{"formula": "an isolated pair of neutral Be and Rb atoms", "case": "lowest electronic state found, relative to the separate atoms", "xc": "scalar-relativistic MP2", "remark": "not checked against measurements", "interatomic potential at 0.8 Å [eV]": 94.95, "interatomic potential at 0.9 Å [eV]": 64.74, "interatomic potential at 1 Å [eV]": 44.32, "interatomic potential at 1.1 Å [eV]": 30.53, "interatomic potential at 1.2 Å [eV]": 21.34, "interatomic potential at 1.3 Å [eV]": 15.23}
{"formula": "isolated system of one neutral krypton atom and one neutral strontium atom", "case": "lowest electronic state found, relative to the separated-atom limit", "xc": "scalar-relativistic MP2", "remark": "not checked against measurements", "interatomic potential at 2.6 Å [eV]": 1.124, "interatomic potential at 2.8 Å [eV]": 0.665, "interatomic potential at 3 Å [eV]": 0.420, "interatomic potential at 3.25 Å [eV]": 0.251, "interatomic potential at 3.5 Å [eV]": 0.149, "interatomic potential at 3.75 Å [eV]": 0.083}
{"formula": "an isolated pair of neutral Cd and Pt atoms", "case": "lowest electronic state found, relative to the separate atoms", "xc": "scalar-relativistic LDA", "remark": "not checked against measurements; lacks spin-orbit coupling, which matters here", "interatomic potential at 1.1 Å [eV]": 185.5, "interatomic potential at 1.2 Å [eV]": 119.2, "interatomic potential at 1.3 Å [eV]": 76.43, "interatomic potential at 1.4 Å [eV]": 48.66, "interatomic potential at 1.5 Å [eV]": 30.50, "interatomic potential at 1.6 Å [eV]": 18.56}
{"formula": "isolated system of one neutral potassium atom and one neutral lutetium atom", "case": "lowest electronic state found, relative to the separated-atom limit", "xc": "scalar-relativistic MP2", "remark": "not checked against measurements", "interatomic potential at 1.6 Å [eV]": 15.71, "interatomic potential at 1.8 Å [eV]": 8.288, "interatomic potential at 2 Å [eV]": 5.052, "interatomic potential at 2.2 Å [eV]": 3.104, "interatomic potential at 2.4 Å [eV]": 2.006, "interatomic potential at 2.6 Å [eV]": 1.354}
{"formula": "isolated system of one neutral potassium atom and one neutral manganese atom", "case": "lowest electronic state found, relative to the separated-atom limit", "xc": "scalar-relativistic Hartree-Fock", "remark": "not checked against measurements", "interatomic potential at 0.2 Å [eV]": 9073.4, "interatomic potential at 0.25 Å [eV]": 5678.7, "interatomic potential at 0.3 Å [eV]": 3715.6, "interatomic potential at 0.35 Å [eV]": 2500.6, "interatomic potential at 0.4 Å [eV]": 1738.7, "interatomic potential at 0.45 Å [eV]": 1253.6}
{"formula": "isolated system of one neutral beryllium atom and one neutral osmium atom", "case": "lowest electronic state found, relative to the separated-atom limit", "xc": "scalar-relativistic MP2", "remark": "not checked against measurements; lacks spin-orbit coupling, which matters here; less sure, as one determinant describes the pair poorly", "interatomic potential at 1.8 Å [eV]": -1.721}
{"formula": "an isolated pair of neutral S and Y atoms", "case": "lowest electronic state found, relative to the separate atoms", "xc": "scalar-relativistic Hartree-Fock", "remark": "not checked against measurements", "interatomic potential at 1.1 Å [eV]": 82.05, "interatomic potential at 1.2 Å [eV]": 54.70, "interatomic potential at 1.3 Å [eV]": 36.54, "interatomic potential at 1.4 Å [eV]": 24.40, "interatomic potential at 1.5 Å [eV]": 15.57, "interatomic potential at 1.6 Å [eV]": 9.199}
{"formula": "isolated system of one neutral neon atom and one neutral bismuth atom", "case": "lowest electronic state found, relative to the separated-atom limit", "xc": "scalar-relativistic CCSD(T)", "remark": "not checked against measurements; lacks spin-orbit coupling, which matters here", "interatomic potential at 2.6 Å [eV]": 0.478, "interatomic potential at 2.8 Å [eV]": 0.256, "interatomic potential at 3 Å [eV]": 0.133, "interatomic potential at 3.25 Å [eV]": 0.055, "interatomic potential at 3.5 Å [eV]": 0.019}